formula, system, method, smallest bond length r(Y–O) to a ligand carboxyl group [angstrom], length of the longest yttrium–carboxyl oxygen bond [angstrom], min. Y–water bond length [angstrom], longest Y–O(H2O) bond [angstrom]
[Y(C2O4)(H2O)7]+ in water, "tricapped trigonal prismatic, singlet, ligand bound by 2 carboxyl O; ligand, in any protonation state: oxalate", B3LYP-D4/C-PCM with no outer waters, 2.332, 2.364, 2.434, 2.521
aqueous [Y(C2H3O2)(H2O)6]²⁺ ion, "dodecahedral, singlet, ligand bound by 2 carboxyl O; ligand, in any protonation state: acetate", B3LYP-D4/C-PCM with no outer waters, 2.367, 2.401, 2.390, 2.426